At the Boltzmann equation in the hybrid HSE06 level, zinc-blende BP (F-43m) (temperature: 300) shows a mean lattice thermal conductivity at 300 K by the Boltzmann equation in HSE06 of 555.09 W/(m K), a lattice thermal conductivity in HSE06 at 300 K in the worst direction of 555.0 W/(m K), a ratio of the best direction's lattice thermal conductivity to the worst's at 300 K by the Boltzmann equation in HSE06 of 1.00, a mean width of the phonons, as a share of their frequency, at 300 K by the Boltzmann equation in HSE06 of 0.14 % and a share of the lattice thermal conductivity that is tunnelling between modes at 300 K by the Boltzmann equation in HSE06 of 0.11 %. As measured, it has a thermal conductivity of 4.6 W/(cm K), or 460 W/(m K) (zincblende).

At the HSE06 level, CaTi2O4 (Cmcm) shows a free path beyond which half of the heat is carried at 300 K by the Boltzmann equation in HSE06 of 36.1 nm and a share of the heat-carrying phonons' scattering that is by four-phonon collisions at 300 K by the Boltzmann equation in HSE06 of 7.3 %.

At the r2SCAN level, the (170) surface plane of Cu3Al4Si4 (Ibam) shows a surface energy of 1.01 J/m2.

According to HSE06, PbSb2O6-type CaSb2O6 (P-31m) has a calculated least direct gap of 5.05 eV and a calculated band gap with spin-orbit coupling of 4.75 eV. Measurements on CaSb2O6 (P-31m) find a band gap of 3.6 eV (layered structure).

At the LDA level, FeSe2 (Pa-3) shows a shear modulus of 120 GPa and a Young's modulus of 287 GPa.

According to r2SCAN, CsRbHfWB2O9 (C2) has a formation energy of -2.72 eV/atom.

According to derived from G0W0@r2SCAN, ZnTc2O8 (P-3) has a calculated least direct gap by G0W0, before the exciton of 5.51 eV.

According to r2SCAN, from the optical spectrum, LaCuO3 (R-3c) has a plasma energy of the free electrons of 4.20 eV.

According to r2SCAN, CuRuSe4 (P21/c) has an energy above competing phases of 10 meV/atom and a states at Fermi level of 0.48 per eV per atom.

At the PBEsol level, SrLa2B15H2 (I4/mmm) shows a magnetic moment of 0.00 μB/atom.

At the Boltzmann equation in PET-MAD, on a structure that the potential relaxed and DFT didn't level, Cu2GeO4 (I41/amd) (temperature: 300) shows a share of the lattice thermal conductivity that is tunnelling between modes at 300 K by the Boltzmann equation in a learned potential of 3.60 %, a share of the heat-carrying phonons' scattering that is by four-phonon collisions at 300 K by the Boltzmann equation in a learned potential of 7.4 %, a free path beyond which half of the heat is carried at 300 K by the Boltzmann equation in a learned potential of 44.5 nm, a lattice thermal conductivity along a at 300 K by the Boltzmann equation in a learned potential of 18.56 W/(m K), a lattice thermal conductivity along b at 300 K by the Boltzmann equation in a learned potential of 18.56 W/(m K) and a lattice thermal conductivity along c at 300 K by the Boltzmann equation in a learned potential of 4.38 W/(m K).

At the r2SCAN level, ZnAl2Zr7N11 (Pm) shows a formation energy of -1.64 eV/atom.

At the r2SCAN level, the (331) surface plane of fcc Ir shows a work function of 5.08 eV. Measurements on Ir (fcc (A1), Fm-3m) find a work function of 5.4 eV.

At the r2SCAN level, Sc3Al17N17 (P3m1) shows a density of 3.27 g/cm³, an energy above competing phases of 77 meV/atom, a cohesive energy of 5.70 eV/atom and a states at Fermi level of 0.10 per eV per atom.

At the PBEsol level, MgNb2Be2Ge2 (Immm) shows a volume of 14.8 Å³/atom.

According to r2SCAN+rVV10, the (01-12) surface of NF3 (R3c) has a surface energy of 0.06 J/m2.

At the HSE06 level, Te5S (C2) shows a magnetic moment of 0.00 μB/atom.

According to r2SCAN+rVV10, the (0001) surface plane of Zr3Te4 (R3m) has a surface energy of 0.19 J/m2.

At the r2SCAN level, Fe4Al3Ge (P4/mmm) shows a density of 6.35 g/cm³, an energy above competing phases of 127 meV/atom, a cohesive energy of 4.24 eV/atom and a states at Fermi level of 0.63 per eV per atom.

At the the Wannier-Mott model (on r2SCAN's masses and permittivity) level, Ba3Ga3N5 (C2/c) shows a binding energy of the exciton by the Wannier-Mott model of 0.101 eV and a radius of the exciton by the Wannier-Mott model of 11.8 Å.

At the r2SCAN level, the (213) surface plane of Mg2GaSbN4 (I-4) (remark: may be polar) shows a surface energy of 2.02 J/m2.

At the r2SCAN, for the best-conducting or the mean polarisation level, Sr3LaO4 (P4/nmm) shows a photon energy at which transitions between bands give an ε2 of 1 for the best-conducting or the mean polarisation of 0.72 eV and an energy of the lowest plasmon for the best-conducting or the mean polarisation of 0.72 eV.

At the HSE06 level, Si16BC14N (Pmm2) (carriers: holes) shows a hole mass in HSE06, in the lightest direction of 0.25 mₑ, an assured density-of-states mass of the holes in HSE06 of 1.51 mₑ, a complexity factor of the holes in HSE06 of 6.9, an assured complexity factor of the holes in HSE06 of 4.1 and a least vertical distance from the holes' band to the next, near its edge, in HSE06 of 0.38 eV.

According to HSE06, Al2Ti2GeO9 (C2/c) (temperature: 300) has a lattice thermal conductivity along c at 300 K by the Boltzmann equation in HSE06 of 6.20 W/(m K).